Computed values

Compound  Symmetry  System  Theory  Theoretical band gap [eV]  lab value
cubic GaCu2Ti  Fm-3m  (110) facet, slab thickness = 4.2 Å  HSE03  0.0  -
monoclinic Cu21Ir2Ag  P2/m  -  GGA-PBEsol  0.0  -
tetragonal GaPt2Fe  I4/mmm  (100) facet, slab thickness = 7.8 Å  HSE  0.0  -
MoPt2SiGe2  Pmc21  (110) surface, 9.9 Å film  HISS  0.0  -
orthorhombic Au2RhNb2  Immm  (110) facet, slab thickness = 9.3 Å  r²SCAN  0.0  -
orthorhombic Ag3Pd  Pmmn  (100) facet, slab thickness = 9.3 Å  r²SCAN  0.0  -
InGaAl8N10  P4/m  -  GGA-PBEsol  2.7  -
orthorhombic CoAsS  Pca2_1  (010) facet, slab thickness = 16.5 Å  HSEsol  1.0  bulk CoAsS (cobaltite, Pca21): band gap 0.75 eV (298 K)